Computed values

wurtzite GaN with Ca on 16.7% of the cation sites and Sn on 16.7% of the cation sites (stress-free, one quasi-random Ga32Ca8Sn8N48 cell, single domain) was studied in r²SCAN (remark: the same calculation in r2SCAN+rVV10 missed its lab check), where its piezoelectric charge coefficient (d33) equals 6.4 pm/V, its piezoelectric charge coefficient (d31) equals -3.0 pm/V, its piezoelectric charge coefficient (d15) equals -4.7 pm/V and its d33,f (clamped film, along c) equals 4.16 pm/V.

Within CCSD(T)//ωB97X-D3(BJ), gaseous Rh(CO)3 (name: tricarbonylrhodium) (remark: not checked against measurements) is found to have a vertical IE of 7.74 eV, an adiabatic ionization energy (AIE) of 7.40 eV, a vertical electron affinity (VEA) of 1.76 eV, an EA_adiab of 2.39 eV and an E(neutral) − E(anion) at the anion's equilibrium geometry of 3.15 eV.

lithium- and indium-codoped wurtzite ZnO, with 16.7% and 16.7% of cation sites occupied, respectively (no applied stress, one SQS realization with cell contents Zn$_{32}$Li$_8$In$_8$O$_{48}$, uniformly poled (one domain)) was studied in r²SCAN (remark: not checked against measurements), where its e33 equals 2.08 C/m², its e31 equals -0.73 C/m², its e15 equals -0.52 C/m² and its e$_{31}$,f equals -2.21 C/m².

Within PBEsol + transition-state theory with r²SCAN vibrations, Al vacancy in HfAl (Cmcm) (remark: the same calculation in r2SCAN missed its lab check on diffusion in compounds) is found to have a log₁₀ of the defect's own diffusivity parallel to a (cm²/s, not multiplied by defect concentration) at 300 °C of -15.3.

TiO$_2$:Sc (rutile, 2 Sc_Ti + 1 V_O in 16 f.u.) (lowest in energy of the arrangements tried, cell shape and volume relaxed, space group P1) was studied in LDA (remark: not checked against measurements; the rutile cell can't hold a distortion that may lower it), where its calculated bandgap equals 2.05 eV.

the change from [TiCl$_3$(OH)(H$_2$O)$_2$] (distorted octahedron, spin multiplicity 1) to [TiCl$_3$(OH)(H$_2$O)] (trigonal bipyramid, spin multiplicity 1) in aqueous medium (water in the balanced reaction taken as liquid) was studied in LC-ωPBE-D3(BJ)/SMD//B3LYP-D4 with no outer waters (remark: not checked against measurements), where its standard ΔG at 25 °C equals 21.3 kJ mol⁻¹.

The reaction Si-Si + HF → Si-F + H-Si of one molecule with one Si-Si bond in amorphous SiOₓ with x = 1.5 (modelled as Si44O66) (at one 2.42 Å bond picked for a low transition state, with the attacked Si bonded to 2 O and 2 Si, and the leaving Si to 2 O and 2 Si at angles of 101°, 105° and 125° to the bond) was studied in transition-state theory on r²SCAN+rVV10 (remark: not checked against measurements; the glass is a bond-switching model; other bonds change too; no tunnelling or back reaction), where its log10 of the attempt frequency in s⁻¹ at 25 °C, including the zero-point energy factor equals 14.2, its log10 of the reaction rate constant k in s⁻¹ at 400 °C, starting from the molecular precursor state beside the bond equals 5.6, its decadic logarithm of the rate in s⁻¹, normalised per bond, with the dissolved molecules in equilibrium with 1 bar of gas at 400 °C equals 2.0, its log10 of the attempt frequency in s⁻¹ at 400 °C, including the zero-point energy factor equals 13.0, its log10 of the reaction rate constant k in s⁻¹ at 900 °C, starting from the molecular precursor state beside the bond equals 8.4 and its decadic logarithm of the rate in s⁻¹, normalised per bond, with the dissolved molecules in equilibrium with 1 bar of gas at 900 °C equals 3.8.

Within rev-vdW-DF2//r²SCAN+rVV10, an inhibitor layer of FC6H4NH2 (bound by FC6H4NH2 → C6H5NF* + H*, opening a bond of the surface) on SiOCH, modeled as methylated amorphous SiO$_2$ with 2.8 Si-CH$_3$ and 1.4 OH per nm² (1.45 nm² periodic slab model) (remark: r2SCAN+rVV10 missed its lab check on layers' densities and losses; one patch of a glass that a learned potential made; the slab may have a lower form; this layer may not form) is found to have a mean reaction energy of the molecules added between 0 and 0.7 per nm² of -0.86 eV, a mean reaction energy of the molecules added between 0.7 and 1.4 per nm² of -0.78 eV, a mean reaction energy of the molecules added between 1.4 and 2.1 per nm² of -0.21 eV, a mean reaction energy of the molecules added between 2.1 and 2.8 per nm² of -0.21 eV, a mean reaction energy of the molecules added between 2.8 and 3.4 per nm² of -0.32 eV and a mean reaction energy of the molecules added between 3.4 and 4.1 per nm² of 0.03 eV.